## HfTiCu₄Al₂ (#187)
BEEF-vdW results
density of states within about 0.2 eV of the Fermi level: 0.405 states/eV per atom

## Mg2SeTe (R-3m)
MACE-MPA-0+D3(BJ) (machine-learned potential) results
elastic constant C44: 39.91 GPa
Poisson's ratio (Hill average): 0.250
longitudinal speed of sound in a polycrystal: 4.812 km/s
transverse speed of sound in a polycrystal: 2.779 km/s
elastic Debye temperature: 325.5 K

## CuAlSO (#10)
r2SCAN results
highest zone-centre vibration of the computed cell: 701.0 cm⁻¹

## TiIr₂Cu (#139)
HSE06 results
density of states within about 0.2 eV of the Fermi level: 0.583 states/eV per atom
mean Fermi velocity: 4.846 10⁵ m/s

## Fr₄AuBr₃ (#65)
PBEsol results
computed smallest direct gap: 3.210 eV

## La₂NiZn (#225), constrained to the Y₂NiZn lattice
PBEsol results
magnetic moment: 0.00 μB per atom

## K2AuCuSe2 (C2/m)
PBEsol results
static dielectric constant: 9.6

## Mg₃AsClI₂ (#6)
PBEsol results
mean electronic relative permittivity: 4.378
long-wavelength refractive index (mean over directions): 2.092

## HfSiO₄ (#109)
PBEsol results
density: 7.395 g/cm³
mean distance to the nearest neighbour: 1.808 Å
lattice constant a: 6.381 Å
lattice constant c: 5.968 Å
mean distance from Si to its 6 nearest neighbours: 1.843 Å
mean distance from Hf to its 6 nearest neighbours: 2.050 Å
experiment: HfSiO4 (tetragonal, I41/amd): density 7 g/cm³ (298 K)

## LuNi₄Sn (#65)
r2SCAN results
lowest optical phonon at the zone centre (negative if imaginary): 71.92 cm⁻¹

## W₂TiCr₃ (#38)
r2SCAN+rVV10 results
density of states within about 0.2 eV of the Fermi level: 0.528 states/eV per atom

## In₃GaP₃As (#6), -0.75% (001) biaxial strain
PBEsol results
remark: without LO-TO splitting
highest zone-center phonon: 347 cm⁻¹